Computed values

Task: estimate the rev-vdW-DF2 result for cyclic surface species [C(C(C)(CH₃))CHCC(C)CHCH] on Ru(101̄1) (remark: this method missed its lab check).
Answer: formation energy (against CH4(g) and H2(g)) 8.49 eV